DFT results

[DFT (r2SCAN)] Sr4Cu2Al3 (space group C2/m), (010) surface, 4.0 Å film: vacuum work function = 2.35 eV
[DFT-PBEsol] VHfSe3Te (space group Cm), freestanding sheet, layer number N = 1 (remark: doubtful): vacuum work function = 5.28 eV
[DFT (r2SCAN)] CoNbP (space group Pnma), (010) surface plane, d_slab = 5.4 Å: vacuum work function = 4.42 eV
[DFT (r2SCAN)] Al2YbSi2 (space group P-3m1), (11-20) surface plane, d_slab = 12.4 Å: vacuum work function = 3.84 eV
[GAM] ZrNbGa (space group P4/nmm), (100) surface, 3.8 Å film: vacuum work function = 3.66 eV
[DFT (r2SCAN)] BiNi (space group Cmcm), (100) surface plane, d_slab = 9.2 Å: vacuum work function = 4.42 eV
[HISS] PbYbLi, thin (11-20)-oriented layer, approximately 10 Å thick, with Ag on the outermost Li sites (remark: doubtful: this k-mesh is coarse for a metal): vacuum work function = 3.85 eV
[MS-B86bl] AlGa2CuSr (space group I-4m2), (100) surface plane, d_slab = 4.2 Å: vacuum work function = 3.11 eV
[BEEF-vdW] FeCoSi, (010) film, about 7 Å thick, with Hf for the outermost Co: vacuum work function = 3.66 eV
[optPBE-vdW] Fe2Co3Ni2 (space group R3m), (11-20) surface, 4.9 Å film: vacuum work function = 4.52 eV
[hybrid DFT (HSE06)] Al3Pt4Sc (space group R-3m), (11-20) surface plane, d_slab = 8.6 Å: vacuum work function = 4.74 eV
[DFT (r2SCAN)] NiHf2P (space group P2_1/m), (010) surface plane, d_slab = 3.6 Å: vacuum work function = 3.68 eV